Within DFT (LDA), Au4Ti(1 0 0) surface (I4/m, No. 87) (6.5 Å thick) (remark: doubtful: it includes the strain energy of another functional's geometry) is found to have a surface energy of 2.07 J m-2.

Within HISS, AlAs4In3(11-20) surface (P3m1, No. 156) (8.4 Å thick) is found to have a calculated bandgap energy of 2.18 eV.

Within DFT (r2SCAN), AgNi2Pd3V6 (C2/m, No. 12) is found to have an average nearest-neighbor distance around Ag (CN = 12) of 2.694 angstrom and an average nearest-neighbor distance around Ni (CN = 12) of 2.647 angstrom.

Within DFT (r2SCAN), Bi2In2Sn (C2/m, No. 12) (remark: doubtful: it includes the strain energy of another functional's geometry) is found to have a formation energy of 0.11 eV/atom.